Calculated properties

| crystal | symmetry | case | method | remark | result |
|---|---|---|---|---|---|
| Ga4Ir2Sc3 | - | (001)-oriented slab, ~14 Å thick, indexed on the ordered crystal's axes | rev-vdW-DF2 | - | DOS within ~0.2 eV of EF 0.582 states/eV per atom |
| NbAlCN | P3m1 | chlorine dopant on a carbon site, 1 out of 9 | r2SCAN+D3(BJ)-ATM | - | energy of substitution -0.54 eV |
| Sc4ZrTi6Mn5P8 | Cmm2 | - | GGA-PBEsol | - | formation enthalpy -1.05 eV atom⁻¹ |
| Ga3P2As | P3m1 | indium dopant on a gallium site (site 2 of 6), 1 out of 24 | r²SCAN | - | energy of substitution 0.40 eV |
| BaLi2SiSTeSe2 | Cm | - | GGA-PBEsol | - | theoretical Eg 1.48 eV |
| Fe2P2O7 (ferrous pyrophosphate) | P2_1/c | (010) facet, 9.8 Å thick film | GGA-PBEsol | - | net magnetic moment μ 0.73 μB/atom |
| Ca6Li2NaN3Te3 | C2/m | - | GGA-PBEsol | doubtful: it relaxed to a cell whose proportions differ from the given one's by over 8% | volume per atom 20.3 Å³/atom |
| Zn2Ni6N | - | (111)-oriented slab, ~12 Å thick, indexed on the ordered crystal's axes | HSE | - | theoretical Eg 0.00 eV |
| Cu4Ca2Si3P | P4mm | neutral silicon antisite on the phosphorus site, periodic cell with 40 atoms | r²SCAN | - | average outward movement of the atoms coordinating the defect site 0.008 Å; largest atomic shift in the host crystal 0.028 Å |
| AlIn4P2Sb3 | C2 | (100) facet, 14.6 Å thick film | PET-MAD-S 1.6 (machine-learned potential) | - | surface formation energy 0.76 J/m² |
| TiRu2Pt2Al3 | P4mm | (110) surface, 8.7 Å film | HSE | doubtful: it includes the strain energy of another functional's geometry | surface formation energy 1.93 J/m² |
| ordered In0.5Ga0.5As | Amm2 | - | SG4 | - | DOS within ~0.4 eV of EF 0.349 states/eV per atom |
| Ir3Sc4 | R-3m | (0001) facet, 14.6 Å thick film | r²SCAN | - | surface formation energy 1.14 J/m² |
| Cu3Pt9B5 | P-62m | neutral boron antisite on the platinum site (3-fold site), periodic cell with 34 atoms | GGA-PBEsol | - | DOS within ~0.4 eV of EF 0.337 states/eV per atom |
| FeCo | Pm-3m | (110) facet, 4.0 Å thick film | r²SCAN | - | net magnetic moment μ 2.38 μB/atom |
| HfSb2 (hafnium diantimonide) | I4/mcm | - | PET-OMat-S (machine-learned potential) | - | wavenumber of the lowest-lying optical phonon at the Brillouin zone centre (negative if imaginary) 41.01 cm^-1 |